r²SCAN ΔSCF on r²SCAN+rVV10 geometries run on clean bixbyite In2O3(111) surface, O atom (in CHO2; bonded to C, and to In of the surface; one of 2 alike) of reacted HCOOH (split into CHO2 (on In) and H (on O)), coverage 0.56 per nm² (remark: other products may be lower) finished: O 1s binding energy (referenced to the vacuum level of the adsorbate-free surface, calibrated to one measured line) = 537.31 eV, oxygen 1s core-electron binding energy shift (ΔCEBE) from the same level in the substrate = 2.37 eV, initial-state contribution to the substrate-referenced oxygen 1s binding-energy shift = 0.82 eV, O 1s final-state shift vs. the substrate line = 1.55 eV
RPBE//rev-vdW-DF2 run on reaction Ti(N(CH3)2)3(Cp)* + H* → Ti(N(CH3)2)2(Cp)* + HN(CH3)2* on Si/Ti-terminated C54-TiSi2(131) (axes a < b < c) (remark: this method puts whole depositions too far uphill; an adsorbate's ring lies on the surface, and has nearly left its metal) finished: ΔEr (each adsorbed species calculated separately) = -2.32 eV
rev-vdW-DF2 run on atomic fluorine occupying a subsurface interstice of aluminum/ruthenium-terminated RuAl(110), the most weakly bound atom of an adsorbed layer of 5.3 F atoms/nm² (4 per cell), with the others left on the surface, most stable site 2.15 to 4.3 Å deep (remark: this method missed its lab check on pure metals; metastable, as a structure with a displaced host atom lies over 1 eV lower) finished: ΔE vs. F(ads) = 3.78 eV
r²SCAN+rVV10//rev-vdW-DF2 run on CH3OH adsorbate on Al/Cu-terminated θ-phase CuAl2(101) (remark: the same calculation in rev-vdW-DF2 missed its lab check on binding energies) finished: harmonic Gibbs free energy of adsorption at 10 Pa and 200 °C = 0.34 eV, harmonic Gibbs free energy of adsorption at 10 Pa and 300 °C = 0.57 eV, harmonic Gibbs free energy of adsorption at 10 Pa and 400 °C = 0.80 eV